Calculations on Pd (111) deposited on quartz-type SiO₂ (0001) with r²SCAN+rVV10 yield a spacing of 2.92 Å. Calculations on a-Ti₀.₈Hf₀.₂O₂ deposited on 1L-WS₂ with dielectric-dependent PBE0 (remark: a learned potential made the glass; this method failed its lab check) yield a calculated insulator gap of 4.806 eV. With r²SCAN+rVV10, we obtain for Al(001) on VN(001) (rock salt structure) a spacing of 2.23 Å. With r²SCAN+rVV10, we obtain for Cmcm TiSi₂ (010) covered by Fm3̄m Pd (100) a work of separation of 4.72 J/m², a shortest distance across of 2.33 Å and a contact potential of -0.14 eV. With DFT (r2SCAN), we obtain for the NbZn₃/Ga₂AsP (110) contact an interface energy of 1.04 J/m². With DFT (r2SCAN), we obtain for the PtAl₂/AlGaN₂ (0001̄) contact an interface energy of 1.06 J/m². Calculations on Fe3Ga on β-Ga2O3(100) with r²SCAN with HSE06 band edges (remark: this method failed its lab check) yield an electron barrier of 0.45 eV and a hole barrier of 3.74 eV. With DFT (r2SCAN), we obtain for P in place of Si at the interface of CaF2 on Si(111) (1.95×10¹⁴ per cm²) (remark: includes band bending; an idealized interface; this method failed its lab check) a potential step from the dopant (rise of CaF2's bands against Si's) of -0.31 eV. Calculations on GeSe/Sb₂Te₂Se bilayer with r²SCAN+rVV10 with HSE06 band edges yield an electron barrier from the lower sheet into the upper of 1.264 eV. Calculations on a-Hf₂Y₂O₇ deposited on Si with dielectric-dependent PBE0 (remark: a learned potential made the glass; this method failed its lab check) yield a calculated insulator gap of 6.184 eV. Calculations on Cmcm TiSi₂ (010) covered by Pm3̄m ScPt₃ (100) with r²SCAN+rVV10 yield a work of separation of 4.39 J/m², a shortest distance across of 2.44 Å and a contact potential of 1.58 eV. Calculations on Ag (111) deposited on YF₃ (010) with r²SCAN+rVV10 (remark: this method failed a lab check: a work of adhesion's change between two substrates) yield a work of separation of 0.38 J/m², a work of adhesion (at most twice the metal's surface energy) of 0.38 J/m² and a contact angle of 134 degrees.